First-principles data

formula  symmetry  system  theory  structural energy difference relative to the P4mm form [meV/atom]
cubic lead titanate  Pm-3m, #221  initialized in Pm-3m symmetry  GGA-PBE  41.23
orthorhombic strontium titanate  Amm2, #38  -  PBE+SOC  -0.24